Calculated properties

crystal	space group	theory	ΔE_f [eV atom⁻¹]
PbHg5S6	P3m1	PET-OMat-S (machine-learned potential)	-0.16
MgCdZn2Se4	I-42m	GGA-PBEsol	-0.76
ordered Sn0.5Ge0.3Si0.2	Imm2	GGA-PBEsol	0.10
SnHf3Si	Cmmm	PET-OMat-S (machine-learned potential)	-0.53